First-principles data

compound & symmetry & case & method & remark & result \\
\hline
α-quartz SiO2 & P3221 & Zr on Si's site next to interstitial O, net spin 1 μB at charge -1 and 0 μB at charge -2, in a metastable form at charge -1 & r2SCAN & such energies were too low in their lab check & vertical PL energy, conduction band electron captured by the defect at q = -1 1.34 eV; vertical photoionisation energy for electron release from charge state -2 4.72 eV; vertical transition energy for radiative hole capture, initial charge state -2 1.89 eV; vertical photoionisation energy for hole release from charge state -1 5.27 eV \\
m-ZrO$_2$ & - & niobium-on-zirconium substitution, net spin 1 μB at charge 0 and 2 μB at charge -1 & DD-r2SCAN & such values missed their lab check & vertical PL energy, conduction band electron captured by the defect at q = 0 0.35 eV; vertical photoionisation energy for electron release from charge state -1 2.18 eV \\
tetragonal SrTiO3 & I4/mcm & Pt on Ti's site, net spin 1 μB at charge +1 and 0 μB at charge 0 & HSE06 & depends on the cell's size; may include a distortion of the host itself; such energies were too low in their lab check & vertical PL energy, conduction band electron captured by the defect at q = +1 1.94 eV; vertical photoionisation energy for hole release from charge state +1 1.41 eV \\
zinc-blende ZnSe & F$\bar{4}$3m, cubic & chromium-on-zinc substitution, net spin 4 μB at charge 0 and 5 μB at charge -1 & HSE06 & such energies were too low in their lab check & vertical PL energy, conduction band electron captured by the defect at q = 0 0.06 eV; vertical photoionisation energy for electron release from charge state -1 0.50 eV; vertical transition energy for radiative hole capture, initial charge state -1 1.92 eV; vertical photoionisation energy for hole release from charge state 0 2.36 eV \\
wurtzite GaN & P63mc & Al on Ga's site next to a vacancy of Ga, net spin 2 μB at charge -1 and 1 μB at charge -2 & DD-r2SCAN & such values missed their lab check & vertical PL energy, conduction band electron captured by the defect at q = -1 0.95 eV; vertical photoionisation energy for electron release from charge state -2 2.18 eV; vertical transition energy for radiative hole capture, initial charge state -2 1.51 eV; vertical photoionisation energy for hole release from charge state -1 2.74 eV \\
hexagonal La$_2$O$_3$ & P$\bar{3}$m1, trigonal & chromium-on-lanthanum substitution, net spin 0 μB at charge +3 and 1 μB at charge +2 & HISS & a lower electronic state was found; such values missed their lab check & vertical PL energy, conduction band electron captured by the defect at q = +3 3.69 eV \\
4H-SiC & P63mc & Fe on Si's site, on the hexagonal site of Si, net spin 4 μB at charge 0 and 5 μB at charge -1 & DD-r2SCAN & such values missed their lab check & vertical PL energy, conduction band electron captured by the defect at q = 0 2.17 eV; vertical photoionisation energy for electron release from charge state -1 2.75 eV; vertical transition energy for radiative hole capture, initial charge state -1 0.75 eV; vertical photoionisation energy for hole release from charge state 0 1.33 eV \\
alpha-Al$_2$O$_3$ & - & complex formed by an oxygen vacancy and a germanium-on-aluminum substitution, net spin 1 μB at charge -2 and 0 μB at charge -3 & HISS & the same atoms are lower as another defect; a lower electronic state was found; such values missed their lab check & vertical PL energy, conduction band electron captured by the defect at q = -2 0.23 eV; vertical photoionisation energy for electron release from charge state -3 3.08 eV; vertical transition energy for radiative hole capture, initial charge state -3 6.36 eV; vertical photoionisation energy for hole release from charge state -2 9.22 eV \\
zinc-blende BN & - & boron vacancy, net spin 2 μB at charge -1 and 1 μB at charge -2 & HISS & such values missed their lab check & vertical PL energy, conduction band electron captured by the defect at q = -1 2.80 eV; vertical photoionisation energy for electron release from charge state -2 4.02 eV; vertical transition energy for radiative hole capture, initial charge state -2 2.63 eV; vertical photoionisation energy for hole release from charge state -1 3.85 eV \\
wurtzite AlN & P63mc & Ir on Al's site, net spin 3 μB at charge -1 and 2 μB at charge -2 & HISS & such values missed their lab check & vertical PL energy, conduction band electron captured by the defect at q = -1 0.78 eV; vertical photoionisation energy for electron release from charge state -2 2.72 eV; vertical transition energy for radiative hole capture, initial charge state -2 3.90 eV; vertical photoionisation energy for hole release from charge state -1 5.84 eV \\
HfSiO$_4$ & I4$_1$/amd, tetragonal & fluorine-on-oxygen substitution, net spin 1 μB at charge 0 and 0 μB at charge -1 & HISS & one charge is never the lowest (negative U); such values missed their lab check & vertical PL energy, conduction band electron captured by the defect at q = 0 0.54 eV; vertical photoionisation energy for electron release from charge state -1 4.69 eV; vertical transition energy for radiative hole capture, initial charge state -1 3.52 eV; vertical photoionisation energy for hole release from charge state 0 7.66 eV \\
zinc-blende GaAs & - & interstitial molybdenum, net spin 1 μB at charge +1 and 0 μB at charge 0 & DD-r2SCAN & such values missed their lab check & vertical PL energy, conduction band electron captured by the defect at q = +1 0.34 eV; vertical photoionisation energy for electron release from charge state 0 0.67 eV; vertical transition energy for radiative hole capture, initial charge state 0 0.68 eV; vertical photoionisation energy for hole release from charge state +1 1.01 eV \\
InGaZnO$_4$ & P2/m, monoclinic & complex formed by a tungsten-on-indium substitution and a hafnium-on-indium substitution, with its cations ordered, on the In site with 6 O neighbours at a mean 2.19 Å and the In site with 6 O neighbours at a mean 2.19 Å, net spin 1 μB at charge +3 and 2 μB at charge +2, in a metastable form at charge +3 & HISS & the pair isn't bound at some charges; such values missed their lab check & vertical PL energy, conduction band electron captured by the defect at q = +3 0.28 eV; vertical photoionisation energy for electron release from charge state +2 2.36 eV; vertical transition energy for radiative hole capture, initial charge state +2 1.69 eV; vertical photoionisation energy for hole release from charge state +3 3.76 eV \\
diamond cubic Si & Fd-3m & Ge on Si's site next to Te on Si's site, net spin 1 μB at charge +1 and 0 μB at charge 0 & r2SCAN & depends on the cell's size; such energies were too low in their lab check & vertical PL energy, conduction band electron captured by the defect at q = +1 0.09 eV; vertical photoionisation energy for electron release from charge state 0 0.11 eV; vertical transition energy for radiative hole capture, initial charge state 0 0.66 eV; vertical photoionisation energy for hole release from charge state +1 0.69 eV \\
anatase (TiO$_2$) & - & zinc-on-titanium substitution, net spin 1 μB at charge -1 and 0 μB at charge -2 & DD-r2SCAN & one charge is never the lowest (negative U); such values missed their lab check & vertical PL energy, conduction band electron captured by the defect at q = -1 1.18 eV \\
β-Si$_3$N$_4$ & P6$_3$/m, hexagonal & complex formed by interstitial hydrogen and a germanium-on-silicon substitution, net spin 1 μB at charge 0 and 0 μB at charge -1 & HSE06 & it has rearranged away from the named sites; one charge is never the lowest (negative U); such energies were too low in their lab check & vertical PL energy, conduction band electron captured by the defect at q = 0 2.26 eV; vertical photoionisation energy for electron release from charge state -1 4.46 eV; vertical transition energy for radiative hole capture, initial charge state -1 1.31 eV; vertical photoionisation energy for hole release from charge state 0 3.51 eV \\
MgO & Fm$\bar{3}$m, cubic & carbon-on-oxygen substitution, net spin 2 μB at charge 0 and 1 μB at charge -1 & HISS & such values missed their lab check & vertical PL energy, conduction band electron captured by the defect at q = 0 2.05 eV; vertical photoionisation energy for electron release from charge state -1 4.61 eV; vertical transition energy for radiative hole capture, initial charge state -1 3.20 eV; vertical photoionisation energy for hole release from charge state 0 5.76 eV \\
beta-Ga2O3 & C2/m & C on O's site next to interstitial H, on the O site with 3 Ga neighbours at a mean 1.91 Å, net spin 0 μB at charge +1 and 1 μB at charge 0, in a metastable form at charge +1 & HSE06 & a lower electronic state was found; one charge is never the lowest (negative U); the host also self-traps holes; such energies were too low in their lab check & vertical transition energy for radiative hole capture, initial charge state 0 0.18 eV \\
C & Fd-3m & Be on C's site next to interstitial H, net spin 1 μB at charge 0 and 0 μB at charge -1 & HSE06 & such energies were too low in their lab check & vertical PL energy, conduction band electron captured by the defect at q = 0 4.16 eV; vertical photoionisation energy for electron release from charge state -1 4.76 eV; vertical transition energy for radiative hole capture, initial charge state -1 0.54 eV; vertical photoionisation energy for hole release from charge state 0 1.14 eV \\
zinc-blende InP & F-43m & Ta on In's site, net spin 0 μB at charge +2 and 1 μB at charge +1 & HSE06 & such energies were too low in their lab check & vertical PL energy, conduction band electron captured by the defect at q = +2 0.65 eV; vertical photoionisation energy for electron release from charge state +1 0.95 eV; vertical transition energy for radiative hole capture, initial charge state +1 0.40 eV; vertical photoionisation energy for hole release from charge state +2 0.70 eV \\
zinc-blende GaP & F$\bar{4}$3m, cubic & rhenium-on-gallium substitution, net spin 0 μB at charge 0 and 1 μB at charge -1 & DD-r2SCAN & such values missed their lab check & vertical PL energy, conduction band electron captured by the defect at q = 0 0.37 eV; vertical photoionisation energy for electron release from charge state -1 0.71 eV; vertical transition energy for radiative hole capture, initial charge state -1 1.65 eV; vertical photoionisation energy for hole release from charge state 0 1.98 eV \\
HfZrO$_4$ & Pc, monoclinic & complex formed by interstitial hydrogen and a carbon-on-oxygen substitution, on the O site with 2 Hf + 2 Zr neighbours at a mean 2.19 Å, net spin 1 μB at charge 0 and 0 μB at charge -1, in a metastable form at charge 0 & DD-r2SCAN & one charge is never the lowest (negative U); the host also self-traps holes; such values missed their lab check & vertical transition energy for radiative hole capture, initial charge state -1 1.86 eV; vertical photoionisation energy for hole release from charge state 0 4.02 eV \\
cubic Y$_2$O$_3$ & - & fluorine-on-oxygen substitution, net spin 1 μB at charge 0 and 0 μB at charge -1, in a metastable form at charge 0 & DD-r2SCAN & it has rearranged away from the named sites; the host also self-traps holes; such values missed their lab check & vertical transition energy for radiative hole capture, initial charge state -1 4.60 eV; vertical photoionisation energy for hole release from charge state 0 6.30 eV \\
rhombohedral LaAlO3 & R-3c & Cu on Al's site, net spin 2 μB at charge 0 and 1 μB at charge -1 & DD-r2SCAN & such values missed their lab check & vertical PL energy, conduction band electron captured by the defect at q = 0 2.64 eV; vertical photoionisation energy for electron release from charge state -1 4.89 eV; vertical transition energy for radiative hole capture, initial charge state -1 1.36 eV; vertical photoionisation energy for hole release from charge state 0 3.60 eV \\
m-HfO$_2$ & - & complex formed by interstitial hydrogen and a niobium-on-hafnium substitution, net spin 0 μB at charge 0 and 1 μB at charge -1 & r2SCAN & such energies were too low in their lab check & vertical PL energy, conduction band electron captured by the defect at q = 0 0.17 eV; vertical photoionisation energy for electron release from charge state -1 1.84 eV \\
cubic In$_2$O$_3$ & - & iridium-on-indium substitution, on the In site with 6 O neighbours at a mean 2.18 Å, net spin 2 μB at charge +2 and 1 μB at charge +1 & HISS & the host also self-traps holes; such values missed their lab check & vertical transition energy for radiative hole capture, initial charge state +1 0.62 eV; vertical photoionisation energy for hole release from charge state +2 2.38 eV \\
Si2N2O & Cmc21 & F on O's site, net spin 1 μB at charge 0 and 0 μB at charge -1, in a metastable form at charge 0 & HISS & one charge is never the lowest (negative U); it has rearranged away from the named sites; such values missed their lab check & vertical PL energy, conduction band electron captured by the defect at q = 0 0.37 eV; vertical photoionisation energy for electron release from charge state -1 6.16 eV; vertical transition energy for radiative hole capture, initial charge state -1 1.27 eV; vertical photoionisation energy for hole release from charge state 0 7.06 eV \\
wurtzite ZnO & P63mc & In on Zn's site next to a vacancy of Zn, net spin 2 μB at charge +1 and 1 μB at charge 0 & DD-r2SCAN & such values missed their lab check & vertical PL energy, conduction band electron captured by the defect at q = +1 1.42 eV; vertical photoionisation energy for electron release from charge state 0 3.19 eV; vertical transition energy for radiative hole capture, initial charge state 0 0.16 eV; vertical photoionisation energy for hole release from charge state +1 1.92 eV \\